First-principles data

Calculations on Li2BaCaAs2 (space group P-3m1) with r²SCAN yield a closest Li–As contact distance of 2.64 Å, a closest Li–Ca contact distance of 2.98 Å and a closest Ba–As contact distance of 3.45 Å. Calculations on SrCaPdSi3 (space group Fmmm) with r²SCAN yield a nearest-neighbour spacing d(Si–Si) of 2.33 Å, a closest Pd–Si contact distance of 2.40 Å, a closest Ca–Si contact distance of 3.24 Å and a closest Sr–Pd contact distance of 3.27 Å. With r2SCAN+rVV10, we obtain for sodium tetrachloromercurate (space group Cmmm) a closest Hg–Cl contact distance of 2.67 Å and a closest Na–Cl contact distance of 2.77 Å. Calculations on Rb4Ca3Br10 (space group I4/mmm) with r2SCAN+rVV10 yield a closest Ca–Br contact distance of 2.80 Å and a closest Rb–Br contact distance of 3.34 Å. With r2SCAN+rVV10, we obtain for NaPaCl6 (space group R-3) a closest Pa–Cl contact distance of 2.55 Å and a closest Na–Cl contact distance of 2.78 Å. With r²SCAN, we obtain for Cr4GeC2S (space group P-6m2) a closest Cr–C contact distance of 2.03 Å, a closest Cr–S contact distance of 2.43 Å and a closest Cr–Ge contact distance of 2.69 Å. With r²SCAN, we obtain for Ca2MnPt4Ge3 (space group P-4m2) a closest Pt–Ge contact distance of 2.42 Å, a closest Mn–Pt contact distance of 2.55 Å and a closest Ca–Ge contact distance of 3.22 Å. Calculations on LiCo2TeO6 (space group P1) with r2SCAN+U yield a closest Co–O contact distance of 1.90 Å, a closest Te–O contact distance of 1.91 Å and a closest Li–O contact distance of 1.96 Å. With r²SCAN, we obtain for CsRbGeF6 (space group P312) a closest Ge–F contact distance of 1.81 Å, a closest Rb–F contact distance of 2.74 Å and a closest Cs–F contact distance of 3.06 Å. Calculations on manganese(III) phosphate (space group Pnma) with r2SCAN+U yield a closest P–O contact distance of 1.52 Å and a closest Mn–O contact distance of 1.86 Å. Calculations on Nb4W3Mo2 (space group P-3m1) with r²SCAN yield a closest W–Mo contact distance of 2.70 Å, a closest Nb–Mo contact distance of 2.76 Å and a closest Nb–W contact distance of 2.78 Å. Calculations on CaAg12 (space group I4/mmm) with r²SCAN yield a nearest-neighbour spacing d(Ag–Ag) of 2.74 Å and a closest Ca–Ag contact distance of 3.34 Å. With r²SCAN, we obtain for TiCoRhSn (space group F-43m) a closest Co–Sn contact distance of 2.69 Å, a closest Ti–Co contact distance of 2.69 Å and a closest Ti–Rh contact distance of 2.69 Å. Calculations on Ta2Rh9Cu (space group P4/mmm) with r²SCAN yield a closest Ta–Rh contact distance of 2.68 Å, a closest Rh–Cu contact distance of 2.69 Å and a nearest-neighbour spacing d(Rh–Rh) of 2.69 Å. Calculations on Na2Sc2UTe6 (space group C2/m) with r2SCAN+rVV10 yield a closest Sc–Te contact distance of 2.94 Å, a closest U–Te contact distance of 3.05 Å and a closest Na–Te contact distance of 3.16 Å. Calculations on K2SiS4 (space group C2/m) with r2SCAN+rVV10 yield a closest Si–S contact distance of 2.05 Å, a nearest-neighbour spacing d(S–S) of 2.10 Å and a closest K–S contact distance of 3.14 Å. Calculations on AuIrSe4 (space group P2/m) with r²SCAN yield a nearest-neighbour spacing d(Se–Se) of 2.45 Å, a closest Ir–Se contact distance of 2.49 Å and a closest Au–Se contact distance of 2.52 Å. Calculations on Cs4Mg3CdF12 (space group R-3m) with r²SCAN yield a closest Mg–F contact distance of 1.98 Å, a closest Cd–F contact distance of 2.26 Å and a closest Cs–F contact distance of 3.04 Å. Calculations on BaPt4Ge (space group C2/m) with r²SCAN yield a closest Pt–Ge contact distance of 2.44 Å and a closest Ba–Pt contact distance of 3.23 Å. Calculations on YAcO2S (space group P4mm) with r²SCAN yield a closest Y–O contact distance of 2.22 Å, a closest Ac–O contact distance of 2.53 Å and a closest Y–S contact distance of 2.68 Å. With r²SCAN, we obtain for Ni6Sb (space group R-3m) a nearest-neighbour spacing d(Ni–Ni) of 2.31 Å and a closest Ni–Sb contact distance of 2.49 Å. Calculations on NaCuTeSe3 (space group P21/m) with r2SCAN+rVV10 yield a closest Cu–Se contact distance of 2.45 Å, a closest Te–Se contact distance of 2.73 Å and a closest Na–Se contact distance of 3.04 Å. Calculations on RbHgF4 (space group C2/c) with r²SCAN yield a closest Hg–F contact distance of 2.05 Å and a closest Rb–F contact distance of 2.78 Å. With r²SCAN, we obtain for CaZnSiO4 (space group Cmcm) a closest Si–O contact distance of 1.63 Å, a closest Zn–O contact distance of 1.94 Å and a closest Ca–O contact distance of 2.32 Å.